O$_{12}$Re$_2$Sr$_4$Zn (R$\bar{3}$m) | r2SCAN | E$_f$: -2.49 eV per atom
CCaN$_2$Si$_2$ (Cc) | r2SCAN | E$_f$: -0.83 eV per atom
BeNiPd$_3$ (P4mm) | r2SCAN | E$_f$: -0.27 eV per atom
MnNiO$_2$ (R$\bar{3}$m) | r²SCAN+U | E$_f$: -1.60 eV per atom
Cs2KCeCl6 (Fm-3m) | r2SCAN | E$_f$: -2.46 eV per atom
Na2CoF6 (P21/c) | r²SCAN+U | E$_f$: -2.41 eV per atom
Ba$_{13}$In$_4$Ni$_2$ (Immm) | r2SCAN | E$_f$: -0.17 eV per atom
B$_5$Os$_7$Si$_3$ (P$\bar{6}$2m) | r2SCAN | E$_f$: 0.01 eV per atom
Co$_4$P (P2$_1$3) | r2SCAN | E$_f$: -0.14 eV per atom
In$_3$Pd$_5$ (Pbam) | PBE | E$_f$: -0.52 eV per atom
Ca$_2$Cl$_2$O (P$\bar{3}$m1) | r²SCAN+rVV10 | E$_f$: -2.85 eV per atom
F$_{17}$K$_5$O$_6$V$_{12}$ (P4/mmm) | r²SCAN+U | E$_f$: -2.74 eV per atom
AgAuRb$_2$Se$_2$ (P2/m) | r2SCAN | E$_f$: -0.83 eV per atom
LiTiO(PO4) (Pnma) | r2SCAN | E$_f$: -2.84 eV per atom
Ag$_3$AuS$_2$ (R$\bar{3}$m) | r²SCAN+rVV10 | E$_f$: -0.03 eV per atom
Ag$_2$LiO$_4$V (C2/c) | r²SCAN+rVV10 | E$_f$: -1.63 eV per atom
Cu$_3$Mg$_4$NaO$_{12}$ (Im$\bar{3}$) | r2SCAN | E$_f$: -1.33 eV per atom
Be4PO2N3 (Cmc21) | r2SCAN | E$_f$: -1.88 eV per atom
B$_4$CrMg (P6/mmm) | r2SCAN | E$_f$: -0.27 eV per atom
CsF$_5$Zr (P4/mmm) | r2SCAN | E$_f$: -3.78 eV per atom
BaBe$_2$P$_2$ (I4/mmm) | r²SCAN+rVV10 | E$_f$: -0.88 eV per atom
AlInMgTe$_4$ (I$\bar{4}$) | r2SCAN | E$_f$: -0.68 eV per atom
Fe$_2$Ge$_2$O$_7$ (C2/m) | HSE06 | E$_f$: -1.69 eV per atom
HgP$_2$ (P$\bar{3}$m1) | r²SCAN+D4 | E$_f$: 0.04 eV per atom